Within vdW-DF-cx, a two-dimensional structure of ZrSeHI (parallel bilayer, Se-on-Zr stacking) is found to have an interlayer binding energy of the bilayer of 0.330 J m⁻². Within SCAN+rVV10, ZrNbC (P-3m1) (2 + 2 superlattice) is found to have a D(E) averaged from about 0.4 eV below to about 0.4 eV above E_F of 0.686 states/eV per atom. ZrRu2Si2 (I4/mmm) was studied in DFT (PBEsol), where its enthalpy of formation equals -0.81 eV per atom. Within PBEsol+DMFT, Sc4CoZnAl2 (R-3m) is found to have a largest local d moment surviving at long times in the paramagnet of 0.603 Bohr magnetons, a maximum equal-time d-shell moment of 1.566 Bohr magnetons and a quasiparticle mass renormalization of 1.479.